First-principles data

Formula & Symmetry & Case & Method & Remark & ΔE_sub [eV] \\
\hline
zirconium titanium hydride (ZrTi2H4) & Fd-3m, no. 227 & W_Ti defect, 1 in 16 & LDA & doubtful: it includes the strain energy of another functional's geometry & 1.18 \\
Nb-Rh compound NbRh & Pmma, no. 51 & Pt_Rh defect (site 2 of 2), 1 in 12 & r²SCAN+rVV10 & doubtful: it includes the strain energy of another functional's geometry & -0.62 \\
Mg2Ir5B2Ge & P4/mbm & P substituting for B, 1 in 8 & HSE06 & doubtful: it includes the strain energy of another functional's geometry & 1.13 \\
Mg-Hf-Rh-Ga compound MgHfRhGa & F-43m, no. 216 & Zn_Ga defect, 1 in 8 & PBEsol & - & 0.31 \\
Y-Sc-Pt compound YScPt2 & P2_1/m, no. 11 & Ag_Pt defect (10-fold site), 1 in 16 & OFR2 & doubtful: it includes the strain energy of another functional's geometry & 1.93 \\
titanium niobium carbide (TiNbC) & R3m, no. 160 & Si_C defect (site 2 of 2), 1 in 8 & rev-vdW-DF2 & doubtful: it includes the strain energy of another functional's geometry & 3.03 \\
Ga2Al3As2Sb3 & R3m & In substituting for Al (next to 3 As and 1 Sb), 1 in 12 & r²SCAN & - & 0.16 \\
CsCl-type cobalt aluminide & - & Ge_Co defect, 1 in 16 & r²SCAN & - & 2.48 \\
manganese aluminum silicide (MnAl2Si) & P6_3/mmc, no. 194 & Sn_Al defect, 1 in 16 & LDA & doubtful: it includes the strain energy of another functional's geometry & 1.13 \\
zirconium titanium nitride (ZrTi2N3) & P-3m1, no. 164 & C_N defect (site 2 of 4), 1 in 24 & r²SCAN+D3(BJ)-ATM & doubtful: it includes the strain energy of another functional's geometry & 1.61 \\
Ca-Pd-In compound Ca2PdIn & P4/mmm, no. 123 & Hg_In defect, 1 in 8 & SevenNet-0 (machine-learned potential) & - & -0.15 \\
Y6Se2S3 & C2/m, no. 12 & Hf_Y defect (next to 6 S), 1 in 18 & r²SCAN+SOC & doubtful: it includes the strain energy of another functional's geometry & 2.31 \\